Calculations on rocksaline MgWN2 (+2% equibiaxial strain in (0001), other strain components zero) with MN12-L yield a hole eff. mass (directional harmonic avg.) of 0.364 m₀.
Calculations on Mn2B3 [P63/mmc] with r2SCAN yield a theoretical band gap of 0.00 eV.